DFT results

compound  case  functional  remark  core-level Ga 2p binding-energy shift (relative to its element's mean in the defect-free film) [eV]
amorphous InGaZnO4 (cooled at 270 K/ps)  Ga atom (neighbours O at 1.78, 1.84, 1.87 and 1.89 Å; nearest metal In at 2.81 Å), defect-free, quenched sample 1  r²SCAN ΔSCF  not checked against measurements; a learned potential made the glass  0.17